Calculated properties

With vdW-DF-cx, we obtain for Cd₇SSe₃Te₃ (space group Cm, monoclinic) a density of states within about 0.4 eV of the Fermi level of 0.321 states/eV per atom.

With DFT (PBE), we obtain for K₂Si₃C (space group R32, rhombohedral) a density of states within about 0.4 eV of the Fermi level of 0.528 states/eV per atom.